Calculated properties

Crystal	System	Method	Remark	Result
amorphous HfO2 with 6.7×10¹⁴ OH/cm²	tetrakis(dimethylamido)hafnium adsorbed on a full inhibitor layer of trimethoxy(propyl)silane (bound by Si(nPr)(OMe)3 + H* → SiC5H13O2* + CH4O; 2.5 per nm²), less one molecule per cell,, 1.19 nm² surface unit cell	transition-state theory on r2SCAN+rVV10	not checked against measurements; one patch of a glass that a learned potential made; with estimated vibrations	Arrhenius activation energy for molecular desorption (250 °C) 0.81 eV; log10 of the pre-exponential for desorption of the adsorbed molecule without reaction, in s⁻¹, at 250 °C 19.1; log10[k_des,mol (s⁻¹)] at 150 °C 9.4; log10[k_des,mol (s⁻¹)] at 250 °C 11.2; log10[k_des,mol (s⁻¹)] at 350 °C 12.5
methylated amorphous SiO2 (a model of SiOCH), with 2.8 Si-CH3 and 1.4 OH per nm²	MoOF4 adsorbed, 1.45 nm² cell	transition-state theory on r2SCAN+rVV10	not checked against measurements; one patch of a glass that a learned potential made; the slab may have a lower form	Arrhenius activation energy for molecular desorption (250 °C) 0.80 eV; log10 of the pre-exponential for desorption of the adsorbed molecule without reaction, in s⁻¹, at 250 °C 17.1; log10[k_des,mol (s⁻¹)] at 150 °C 7.5; log10[k_des,mol (s⁻¹)] at 250 °C 9.3; log10[k_des,mol (s⁻¹)] at 350 °C 10.6; log10[k_des,mol (s⁻¹)] at 450 °C 11.4
clean tungsten (110) surface	tris(dimethylamino)silane adsorbed on a full inhibitor layer of butanethiol (bound by BuSH → C4H9* + S* + ½ H2; 2.7 per nm²), 1.48 nm² surface unit cell	transition-state theory on optB88-vdW//r2SCAN+rVV10	not checked against measurements; with estimated vibrations	Arrhenius activation energy for molecular desorption (250 °C) 0.98 eV; log10[k_des,mol (s⁻¹)] at 150 °C 6.6; log10[k_des,mol (s⁻¹)] at 250 °C 8.9; log10[k_des,mol (s⁻¹)] at 350 °C 10.4
a-Si3N4 surface bearing 4.3 NH2 groups and 4.3 NH groups per nm²	bis(2,4-dimethylpentadienyl)ruthenium adsorbed on a full inhibitor layer of acetic acid (bound by AcOH + NH2* → C2H3O2* + NH3; 4.3 per nm²), less one molecule per cell,, 1.16 nm² surface unit cell	transition-state theory on optB88-vdW//r2SCAN+rVV10	not checked against measurements; one patch of a glass that a learned potential made; the slab has a lower form; with estimated vibrations	Arrhenius activation energy for molecular desorption (250 °C) 0.97 eV; log10[k_des,mol (s⁻¹)] at 150 °C 7.4; log10[k_des,mol (s⁻¹)] at 250 °C 9.6; log10[k_des,mol (s⁻¹)] at 350 °C 11.1
amorphous Al2O3 with 7.2×10¹⁴ OH/cm²	imidazole adsorbed, 1.11 nm² surface unit cell	transition-state theory on r2SCAN+rVV10	not checked against measurements; one patch of a glass that a learned potential made; the slab has a lower form	Arrhenius activation energy for molecular desorption (250 °C) 1.42 eV; log10 of the pre-exponential for desorption of the adsorbed molecule without reaction, in s⁻¹, at 250 °C 17.3; log10[k_des,mol (s⁻¹)] at 150 °C 0.3; log10[k_des,mol (s⁻¹)] at 250 °C 3.6; log10[k_des,mol (s⁻¹)] at 350 °C 5.8; log10[k_des,mol (s⁻¹)] at 450 °C 7.3
clean ruthenium (0001) surface	bis(ethylcyclopentadienyl)ruthenium adsorbed on a full inhibitor layer of trichloro(propyl)silane (bound by Si(nPr)Cl3 → SiC3H7Cl* + 2 Cl*; 1.3 per nm²), 1.57 nm² surface unit cell	transition-state theory on rev-vdW-DF2//r2SCAN+rVV10	not checked against measurements; with estimated vibrations	Arrhenius activation energy for molecular desorption (250 °C) 1.59 eV; log10[k_des,mol (s⁻¹)] at 150 °C -0.4; log10[k_des,mol (s⁻¹)] at 250 °C 3.2; log10[k_des,mol (s⁻¹)] at 350 °C 5.6